cluster of 3 indium atoms on an octahedrally coordinated (1T) HfS2 monolayer, most stable flat-lying geometry / r2SCAN+rVV10 / closest In···In contact within the cluster 3.83 angstrom / shortest interatomic distance to S in the surface 2.79 angstrom / net Bader charge of the cluster 1.98 e / net spin magnetisation of the cluster by Hirshfeld partitioning 0.0 μ_B / cluster adhesion energy referenced to the unrelaxed gas-phase cluster in its supported shape (positive means bound) 4.63 eV
cluster of 2 indium atoms on an octahedrally coordinated (1T) SnS2 monolayer, most stable flat-lying geometry / r2SCAN+rVV10 / closest In···In contact within the cluster 3.84 angstrom / shortest interatomic distance to S in the surface 2.83 angstrom / net Bader charge of the cluster 1.33 e / net spin magnetisation of the cluster by Hirshfeld partitioning 0.0 μ_B / cluster adhesion energy referenced to the unrelaxed gas-phase cluster in its supported shape (positive means bound) 3.54 eV